Simulation summary

| formula | space group | case | method | remark | result |
|---|---|---|---|---|---|
| Hg<sub>6</sub>Zn<sub>4</sub>Se<sub>2</sub>TeS<sub>7</sub> | Pm | on the lattice of Cd6Zn4Se2TeS7 | B3LYP | doubtful | calculated smallest direct gap 0.546 eV |
| Ta4Mo3Ir | Pmmm | +2.4% biaxial strain in the (001) plane | DFT-HSE06 | - | density of states within about 0.2 eV of the Fermi level 0.492 states/eV per atom; energy relative to the unstrained cell 20.07 meV/atom; mean in-plane stress, positive in tension 7.603 GPa |
| Pb<sub>2</sub>Si<sub>2</sub>CGe<sub>3</sub> | Cmm2 | - | DFT-PBEsol | - | volume 22.6 Å³ per atom |
| YPd<sub>2</sub>Sb | P6<sub>3</sub>/mmc | - | PET-OMat-S (machine-learned potential) | - | shear modulus (Hill average) 34.87 GPa; Young's modulus (Hill average) 93.72 GPa; elastic constant C11 157.5 GPa; elastic constant C12 89.66 GPa; elastic constant C13 72.89 GPa; elastic constant C33 125.4 GPa |